Calculated properties

With HSE06, we obtain for rhombohedral Al<sub>6</sub>Si<sub>5</sub> (R-3c, #167) (+2% strain along the [0001] axis, no transverse cell relaxation) a computed smallest valence-to-conduction band gap at the same k-point of 1.221 eV, a hole eff. mass (directional harmonic avg.) of 0.348 m_0, a strain energy of 4.203 meV/atom and a uniaxial stress (+ tensile, − compressive) of 3.515 GPa.

With HISS, we obtain for triclinic C<sub>4</sub>H<sub>5</sub>BrN<sub>2</sub>O (P-1, #2) a computed smallest valence-to-conduction band gap at the same k-point of 5.659 eV.

With GGA-PBEsol, we obtain for RbCuSi2 (P42/mmc) (remark: doubtful: it relaxed to a cell whose proportions differ from the given one's by over 8%) a computed smallest valence-to-conduction band gap at the same k-point of 0.215 eV.

With HSE06+D3, we obtain for trigonal TiAs<sub>2</sub>O<sub>6</sub>F<sub>2</sub> (P-3m1, #164) (at the lattice parameters of TiP<sub>2</sub>O<sub>6</sub>F<sub>2</sub>) a computed smallest valence-to-conduction band gap at the same k-point of 4.562 eV and a hole eff. mass (directional harmonic avg.) of 1.712 m_0.

Calculations on tetragonal Sr<sub>3</sub>HfZrO<sub>7</sub> (I4mm, #107) with revTPSS yield a computed smallest valence-to-conduction band gap at the same k-point of 3.633 eV.

With HSE06, we obtain for Li2KICl2 (I-42m) a computed smallest valence-to-conduction band gap at the same k-point of 5.649 eV.

With optB88-vdW, we obtain for Hf3ZrO8 (P-4m2) (-3% biaxial strain in the (110) plane) a computed smallest valence-to-conduction band gap at the same k-point of 4.039 eV.

Calculations on trigonal Sc<sub>2</sub>MgGeO<sub>5</sub> (P3m1, #156) with LDA yield a computed smallest valence-to-conduction band gap at the same k-point of 2.402 eV.